Calculated properties

LiLa2AgO2Te2 [P-4m2] was studied in PBEsol, where its electron band mass equals 0.84 m_0.

Within LDA, AgC6F5 ((pentafluorophenyl)silver(I)) [Cmcm] (sheared by +1.12% between the [001] and [100] axes) is found to have an electron band mass of 1.43 m_0.

Within PBEsol, Sr3Ta2O8 [R-3m] (+1% uniaxial strain along [1-100]) is found to have an electron band mass of 0.42 m_0.

Within r²SCAN+D3(BJ), Si2HCl5 [P21/c] (remark: doubtful) is found to have an electron band mass of 2.24 m_0.

Ge3Si3N8 [R3] (-3% strain applied along the [0001] axis) was studied in r2SCAN, where its electron band mass equals 0.39 m_0.

PbNiC2O6 [R-3m] (at 7.5 gigapascals) was studied in LAK (remark: doubtful), where its electron band mass equals 1.76 m_0.

2H-MoTe2 [P63/mmc] (+0.75% biaxial strain in the (11-20) plane) was studied in vdW-DF3-opt2 (remark: doubtful), where its electron band mass equals 0.52 m_0.

Within PBEsol, TlCdCrBr6 [P312] is found to have an electron band mass of 0.99 m_0.

MgZn2InGaO6 [Pm] was studied in mBJ, where its electron band mass equals 0.38 m_0.

NaCaCoH6 [F-43m] was studied in SCAN, where its electron band mass equals 0.74 m_0.

p-chloranil (C6Cl4O2) (at 3 gigapascals) was studied in HLE16 (remark: doubtful), where its electron band mass equals 2.92 m_0.

Within PBEsol, SnSi3O8 [Immm] (uniaxial ε_[100] = -2.25%, ε⊥ = 0) is found to have an electron band mass of 0.37 m_0.